Calculations on C3OTa4 (space group #221) with SevenNet-0 (machine-learned potential) (remark: doubtful: the cell and its end members may not have kept one structure) yield an alloy formation enthalpy from the Fm-3m parent compounds TaC and TaO of -62.37 meV/atom.